Relaxed structures from a DFT study of an ordered monolayer of the carboxylic acid C12H22O2 (R-COOH → RCOO* + ½ H2, R = undec-10-enyl) on bare NiAl(110)

They can include metastable forms, forms that only their symmetry keeps from distorting, and reference structures, such as a clean host or a free molecule. Many lattices were held, and may come from another functional. Learned potentials proposed many of the starting structures, and made any amorphous part.

A slab (8 Al, 12 C, 21 H, 8 Ni and 2 O atoms), relaxed in rev-vdW-DF2 with the first 8 atoms held:
51
Lattice="5.7149 0 0 0 4.0411 0 0 0 42" pbc="T T F"
Al 1.429 0 1
Al 4.286 0 1
Ni 0 2.021 1
Ni 2.857 2.021 1
Ni 0 0 3.021
Ni 2.857 0 3.021
Al 1.429 2.021 3.021
Al 4.286 2.021 3.021
Al 1.421 4.038 5.006
Al 4.294 4.037 5.021
Ni 0.001 2.019 5.058
Ni 2.854 2.017 5.092
Ni 0.024 4.03 6.907
Ni 2.839 4.034 6.852
Al 4.307 2.001 7.305
Al 1.42 2.003 7.386
O 4.022 2.092 9.176
O 1.765 2.102 9.269
C 2.919 2.208 9.814
H 4.697 3.834 11.132
C 2.987 2.523 11.287
H 2.212 3.286 11.488
H 5.105 2.18 11.557
H 2.657 1.621 11.842
C 4.369 2.98 11.754
H 0.439 0.576 13.072
C 4.394 3.37 13.232
H 3.678 0.154 13.413
H 0.774 2.952 13.566
C 0.068 3.792 13.713
H 4.035 2.522 13.849
H 1.882 1.414 15.02
C 0.103 0.19 15.177
H 5.12 1.037 15.323
H 2.195 3.787 15.512
C 1.497 0.593 15.659
H 5.435 3.411 15.815
H 3.296 2.28 16.976
C 1.531 1.032 17.123
H 0.827 1.873 17.274
H 3.634 0.612 17.445
C 2.924 1.445 17.601
H 1.152 0.211 17.761
H 4.715 3.197 18.978
C 2.951 1.865 19.078
H 2.207 2.675 19.217
C 4.296 2.346 19.533
H 2.618 1.026 19.715
C 4.998 1.828 20.544
H 0.256 2.232 20.832
H 4.621 0.981 21.126

A slab (8 Al, 12 C, 21 H, 8 Ni and 2 O atoms), relaxed in rev-vdW-DF2 with the first 8 atoms held:
51
Lattice="-2.8575 4.0411 0 -2.8575 -4.0411 0 0 0 42" pbc="T T F"
Ni -2.857 -2.02 1
Al -4.286 0 1
Al -1.429 0 1
Ni -2.857 2.021 1
Al -1.429 -2.021 3.021
Ni -2.857 0 3.021
Ni 0 0 3.021
Al -1.429 2.021 3.021
Ni -2.861 -2.017 5.034
Al -4.289 0.004 5.01
Al -1.426 0.002 5.019
Ni -2.855 2.021 5.138
Ni -2.847 -4.002 6.895
Ni -2.868 -0.019 6.885
Al -4.277 -2.003 7.389
Al -1.437 -1.99 7.355
O -3.99 1.924 9.228
O -1.731 1.885 9.268
C -2.875 1.734 9.825
H -4.901 0.416 11.12
H -2.366 0.257 11.217
C -2.907 1.225 11.243
H -1.975 -2.025 11.844
C -4.311 1.041 11.814
H -2.285 1.89 11.87
H -0.594 -0.385 13.103
H -3.783 -0.565 13.166
C -4.298 0.416 13.208
C -2.84 -3.813 13.794
H -3.349 -2.829 13.849
H -3.693 1.039 13.896
H -1.997 -1.201 15.079
H -2.334 2.639 15.124
C -2.838 3.625 15.18
C -1.38 -0.593 15.769
H -1.88 0.394 15.825
H -5.08 0.195 15.869
H -3.401 -2.019 17.074
H -3.753 1.81 17.099
C -1.382 -1.237 17.155
C -2.784 -1.389 17.743
H -0.755 -0.638 17.843
H -3.283 -0.4 17.767
H -2.289 -2.971 19.135
H -1.985 1.228 19.136
C -2.792 -1.983 19.159
C -4.18 -2.142 19.702
H -2.198 -1.34 19.834
C -1.805 2.528 20.777
H -2.835 2.386 21.114
H -4.039 -0.833 21.366

A slab (8 Al, 12 C, 21 H, 8 Ni and 2 O atoms), relaxed in rev-vdW-DF2 with the first 8 atoms held:
51
Lattice="-2.8575 4.0411 0 -2.8575 -4.0411 0 0 0 42" pbc="T T F"
Ni -2.857 -2.02 1
Al -4.286 0 1
Al -1.429 0 1
Ni -2.857 2.021 1
Al -1.429 -2.021 3.021
Ni -2.857 0 3.021
Ni 0 0 3.021
Al -1.429 2.021 3.021
Ni -2.86 -2.026 5.039
Al -4.283 -0.004 5.018
Al -1.432 -0.006 5.011
Ni -2.856 2.018 5.136
Ni -2.866 -4.026 6.884
Ni -2.849 -0.044 6.899
Al -4.293 1.981 7.365
Al -1.421 1.995 7.39
O -3.991 2.153 9.236
O -1.731 2.181 9.268
C -2.873 2.397 9.811
H -5.511 0.116 10.877
C -2.893 3.102 11.138
H -2.18 -0.73 11.207
H -2.044 2.744 11.745
C -1.358 -0.997 11.896
H -1.555 -2.037 12.222
H -1.201 0.974 12.767
C -1.364 -0.067 13.109
H -3.519 0.047 13.259
H -0.505 -0.305 13.767
C -2.653 -0.142 13.924
H -2.784 -1.173 14.308
H -2.602 1.876 14.705
C -2.692 0.843 15.092
H -4.846 0.869 15.301
H -1.804 0.683 15.735
C -3.955 0.725 15.944
H -4.032 -0.307 16.341
H -1.097 -1.29 16.714
C -4.002 1.716 17.106
H -3.298 -2.302 17.385
H -3.097 1.589 17.734
C -2.386 -2.488 17.984
H -5.308 0.501 18.324
H -2.4 -0.505 18.897
C -2.38 -1.566 19.21
H -1.415 -1.709 19.738
C -3.506 -1.843 20.162
H -0.823 1.14 20.399
H -4.126 0.149 20.542
C -4.275 -0.916 20.739
H -2.206 2.858 21.447

A slab (20 Al, 24 C, 42 H, 20 Ni and 4 O atoms), relaxed in rev-vdW-DF2 with the first 20 atoms held:
110
Lattice="2.8575 8.0821 0 -5.7149 4.0411 0 0 0 42" pbc="T T F"
Ni -2.857 2.021 1
Ni 0 2.021 1
Al -4.286 4.041 1
Al -1.429 4.041 1
Al 1.429 4.041 1
Ni -2.857 6.062 1
Ni 0 6.062 1
Al -1.429 8.082 1
Al 1.429 8.082 1
Ni -2.858 10.103 1
Ni 0 0 3.021
Al -1.429 2.021 3.021
Ni -2.857 4.041 3.021
Ni 0 4.041 3.021
Al -4.286 6.062 3.021
Al -1.429 6.062 3.021
Al 1.429 6.062 3.021
Ni -2.857 8.082 3.021
Ni 0 8.082 3.021
Al -1.429 10.103 3.021
Al -4.294 4.038 5.034
Al -1.422 4.04 5.021
Al 1.416 4.04 5.012
Ni -0.008 6.056 5.021
Al -1.424 8.08 5.033
Al 1.434 8.077 5.01
Ni -2.853 10.107 5.023
Ni -2.844 2.013 5.126
Ni -0.004 2.019 5.075
Ni -2.865 6.067 5.123
Ni -2.84 4.039 6.88
Ni -0.004 4.027 6.927
Ni -2.883 8.096 6.877
Ni 0.033 8.056 6.896
Ni 2.828 8.083 6.929
Al 1.423 6.048 7.191
Al -1.464 10.089 7.323
Al -1.422 2.016 7.427
Al -4.302 6.029 7.366
Al -1.392 6.05 7.381
O -3.961 6.176 9.227
O -1.708 6.327 9.249
O -1.189 10.065 9.193
O -1.795 2.128 9.301
C -2.954 2.157 9.841
C -2.854 6.463 9.805
H -3.878 8.892 10.57
H -4.307 4.2 10.902
H 0.706 3.575 11.024
C -2.928 7.047 11.192
C -3.073 2.471 11.311
C -4.051 8.087 11.31
H -2.36 10.85 11.349
H -1.943 7.476 11.437
H -2.14 2.964 11.631
C -4.306 3.339 11.596
H -3.107 6.219 11.906
H -0.273 9.595 11.866
H 0.541 6.457 12.13
H 0.252 1.605 12.526
H -0.538 5.136 12.585
C 1.563 4.639 12.714
C 0.412 5.635 12.863
C -4.379 3.845 13.033
H 2.076 8.331 12.978
H -3.199 9.177 12.98
C 0.163 0.764 13.242
H -3.433 4.357 13.302
H -4.279 7.862 13.452
H -0.795 7.999 13.722
H -1.608 11.073 13.735
H -0.913 3.172 14.156
H -1.825 6.645 14.203
C 0.294 6.209 14.276
H 1.236 6.725 14.549
C -0.882 7.171 14.455
H -2.024 1.856 14.557
C 0.068 1.31 14.665
C -1.063 2.321 14.851
H -4.684 5.827 14.94
H 0.193 5.376 14.998
H -2.219 9.458 15.309
H -0.07 0.471 15.376
H -2.084 4.764 15.842
H -3.132 8.043 15.85
C -0.992 7.754 15.865
H -3.242 3.452 16.087
H -0.073 8.325 16.099
C -2.222 8.641 16.056
C -1.175 2.845 16.282
C -2.29 3.873 16.466
H -0.206 3.289 16.588
H -1.03 6.927 16.601
H -1.346 1.992 16.969
H 1.187 5.342 17.383
H -4.461 5.163 17.464
C -2.329 9.234 17.466
C 2.081 5.892 17.711
H -1.487 9.922 17.663
C -2.481 4.296 17.926
C -3.583 5.299 18.108
H -2.231 8.401 18.188
H -1.537 4.691 18.344
C 1.926 7.085 18.29
H 0.935 7.519 18.447
H -2.717 3.387 18.518
H -2.934 11.708 18.645
C -3.579 6.305 18.986
H -4.427 6.988 19.082
H -2.732 6.476 19.657

A slab (20 Al, 24 C, 42 H, 20 Ni and 4 O atoms), relaxed in rev-vdW-DF2 with the first 20 atoms held:
110
Lattice="-8.5724 8.0821 0 -2.8575 -4.0411 0 0 0 42" pbc="T T F"
Ni -2.857 -2.02 1
Al -4.286 0 1
Al -1.429 0 1
Ni -8.572 2.021 1
Ni -5.715 2.021 1
Ni -2.858 2.021 1
Al -10.001 4.041 1
Al -7.144 4.041 1
Al -4.286 4.041 1
Ni -8.572 6.062 1
Al -4.286 -2.021 3.021
Al -1.429 -2.021 3.021
Ni -5.715 0 3.021
Ni -2.857 0 3.021
Ni 0 0 3.021
Al -7.144 2.021 3.021
Al -4.286 2.021 3.021
Ni -8.572 4.041 3.021
Ni -5.715 4.041 3.021
Al -7.144 6.062 3.021
Al -7.137 0 5.02
Al -4.288 0.004 5.026
Al -1.426 -0.001 5.044
Ni -5.726 2.022 5.03
Ni -2.842 2.025 5.032
Al -10.004 4.04 5.013
Al -7.148 4.046 5.048
Ni -8.576 6.061 5.021
Ni -2.844 -2.025 5.156
Ni -8.588 2.026 5.152
Ni -5.717 0.005 6.932
Ni -2.875 0.009 6.91
Ni -5.684 4.041 6.901
Ni -8.62 4.091 6.913
Ni -8.538 8.031 6.914
Al -4.285 2.023 7.18
Al -4.317 -2.034 7.325
Al -7.113 2.056 7.302
Al -1.428 -2.005 7.455
Al -7.148 6.047 7.465
O -4.09 -2.107 9.191
O -7.343 2.12 9.159
O -1.834 -2.047 9.334
O -6.73 5.992 9.353
C -2.999 -2.145 9.861
C -8.412 2.018 9.857
H -8.907 7.595 10.888
H -6.373 0.893 10.98
C -3.125 -2.393 11.335
C -8.206 1.977 11.35
H -4.166 -2.17 11.62
H -7.825 2.977 11.639
C -2.795 -3.861 11.675
C -7.172 0.906 11.742
H -4.795 3.951 11.703
H -10.272 4.084 11.674
H -2.454 -1.718 11.886
H -6.314 5.867 11.855
H -8.455 5.829 12.582
H -4.822 -0.093 12.655
C -0.535 -0.221 13.027
H -1.634 -0.101 12.966
C -6.54 1.126 13.117
H -6.004 2.097 13.118
H -6.121 -0.96 13.48
C -5.567 0.001 13.469
C -8.735 6.433 13.468
H -3.067 -3.549 13.806
H -7.319 1.204 13.897
H -9.613 5.925 13.906
H -9.594 2.946 14.105
H -6.678 4.505 14.071
H -3.263 -1.226 14.305
C -7.605 6.421 14.499
C -4.834 0.168 14.801
H -4.195 1.072 14.763
C -7.149 5.028 14.928
C -3.978 -1.056 15.132
H -4.632 -1.952 15.151
H -8.031 4.417 15.203
H -7.944 6.978 15.394
H -5.563 0.344 15.615
H -4.999 3.323 15.635
H -8.209 1.734 15.878
H -10.335 5.585 15.911
C -6.178 5.075 16.11
C -3.206 -0.976 16.449
H -2.494 -0.128 16.412
C -5.593 3.715 16.483
H -6.409 2.986 16.645
H -3.163 -3.111 16.797
C -2.446 -2.268 16.75
H -6.699 5.509 16.986
H -3.905 -0.756 17.278
H -3.346 2.104 17.255
H -8.729 4.295 17.514
H -6.805 0.515 17.614
C -4.716 3.768 17.745
C -4.039 2.461 18.03
H -9.485 6.687 18.004
C -1.635 -2.234 18.055
C -9.466 4.565 18.284
H -5.332 4.068 18.612
H -2.306 -2.031 18.909
C -4.239 1.709 19.115
H -3.726 0.754 19.257
C -9.66 3.731 19.309
H -9.1 2.797 19.404
H -4.924 2.024 19.907
H -10.387 3.954 20.096

A slab (20 Al, 24 C, 42 H, 20 Ni and 4 O atoms), relaxed in rev-vdW-DF2 with the first 20 atoms held:
110
Lattice="-8.5724 8.0821 0 -2.8575 -4.0411 0 0 0 42" pbc="T T F"
Ni -2.857 -2.02 1
Al -4.286 0 1
Al -1.429 0 1
Ni -8.572 2.021 1
Ni -5.715 2.021 1
Ni -2.858 2.021 1
Al -10.001 4.041 1
Al -7.144 4.041 1
Al -4.286 4.041 1
Ni -8.572 6.062 1
Al -4.286 -2.021 3.021
Al -1.429 -2.021 3.021
Ni -5.715 0 3.021
Ni -2.857 0 3.021
Ni 0 0 3.021
Al -7.144 2.021 3.021
Al -4.286 2.021 3.021
Ni -8.572 4.041 3.021
Ni -5.715 4.041 3.021
Al -7.144 6.062 3.021
Al -7.072 0.026 4.973
Al -4.285 0.023 5.038
Al -1.451 -0.016 5.021
Ni -2.831 2.04 5.05
Ni -5.675 2.068 5.034
Al -10.042 4.016 5.021
Ni -2.893 -2.025 5.136
Al -7.154 4.04 5.1
Ni -8.62 6.01 5.079
Ni -8.581 2.018 5.15
Ni -2.869 0.026 6.928
Ni -0.07 -0.048 6.916
Ni -5.473 4.086 6.857
Ni -5.68 0.033 6.988
Ni -8.757 3.999 6.961
Al -4.248 2.03 7.213
Al -7.054 2.083 7.202
Al -7.25 5.998 7.268
Al -4.319 -2.01 7.409
Al -1.494 -2.019 7.371
O -7.724 3.263 8.704
O -7.008 5.355 9.101
O -4.003 -2.124 9.29
O -1.74 -2.11 9.263
C -7.036 4.117 9.401
C -2.865 -2.233 9.867
H -5.141 3.616 10.057
H -6.551 1.506 10.154
C -6.16 3.602 10.505
H -8.698 7.392 10.713
C -6.482 2.2 11.011
H -9.91 3.889 11.057
C -2.839 -2.644 11.311
H -6.139 4.348 11.315
C -10.956 3.969 11.407
H -4.448 1.64 11.466
H -7.479 2.202 11.491
H -3.849 -2.525 11.733
H -5.848 -0.42 11.749
H -2.139 -1.997 11.869
C -5.424 1.689 11.988
H -8.239 5.387 12.22
C -5.757 0.317 12.571
H -6.65 6.004 12.695
H -5.296 2.412 12.815
C -8.229 7.465 12.828
C -7.725 6.029 12.962
H -0.718 -0.567 13.142
H -3.741 -0.271 13.08
H -6.752 0.36 13.059
H -2.417 1.777 13.484
H -10.532 4.073 13.533
C -4.723 -0.17 13.585
H -7.752 3.371 13.755
C -5.089 -1.492 14.255
H -6.226 4.095 14.281
H -4.582 0.602 14.365
C -7.906 5.446 14.363
C -7.309 4.047 14.513
H -8.986 5.421 14.613
H -3.056 -2.096 14.685
H -3.188 2.669 14.802
H -7.438 6.121 15.106
C -4.017 -1.985 15.227
H -1.666 -0.05 15.15
H -7.103 1.389 15.307
C -1.506 0.736 15.911
H -5.677 2.274 15.872
C -7.49 3.442 15.905
H -3.841 -1.212 15.998
C -6.755 2.111 16.071
H -8.569 3.304 16.117
H -10.895 4.239 16.339
H -2.467 0.841 16.449
H -7.121 4.157 16.667
C -0.42 0.282 16.898
H -9.448 6.202 16.873
H -4.944 0.499 17.443
C -6.913 1.495 17.467
H -7.963 1.199 17.643
C -9.299 7.052 17.551
H -3.123 -2.981 17.667
C -6 0.327 17.694
H -6.686 2.279 18.217
C -3.506 3.177 18.176
H -2.782 2.376 18.337
H -4.543 2.968 18.454
C -9.418 6.856 18.867
H -9.651 5.873 19.283
H -0.71 -0.407 19.58
